A Sn-on-Si substitution (SnSi) (site 3 of 4) in GeSi2 in C2/m (1 out of 16) was studied in HSE06@PBE, where its calculated widest gap near the Fermi level equals 1.071 eV and its calculated gap between filled and empty levels equals 1.071 eV.
Within LAK, a S-on-N substitution (SN) in FH4N Ih (1 out of 6) is found to have a calculated widest gap near the Fermi level of 5.029 eV and a calculated gap between filled and empty levels of 0.000 eV.
An Al-on-Zn substitution (AlZn) in SSeZn2 in P-4m2 (25% Al doping, +0.5% biaxial strain in the (001) plane) was studied in SCAN, where its calculated widest gap near the Fermi level equals 2.164 eV and its calculated gap between filled and empty levels equals 0.000 eV.
Within DFT-PBEsol, a N-on-O substitution (NO) in α-quartz germanium oxide (with 5.56% nitrogen) is found to have a calculated widest gap near the Fermi level of 1.610 eV and a calculated gap between filled and empty levels of 1.078 eV. When undoped GeO2 (hexagonal, quartz type, P3121) is measured, the band gap is 6.6 eV.